Computed values

Na$_4$SeS$_5$ (Cm, monoclinic)
functional: r²SCAN+rVV10
excess enthalpy over a mechanical mixture of Cmc21 Na$_2$S$_3$ and Cmc21 Na$_2$Se$_3$: 0.943 meV atom⁻¹

Na4Se5S (Cm)
functional: HSE03
remark: doubtful: it includes the strain energy of another functional's geometry
excess enthalpy over a mechanical mixture of Cmc21 Na$_2$S$_3$ and Cmc21 Na$_2$Se$_3$: 14.08 meV atom⁻¹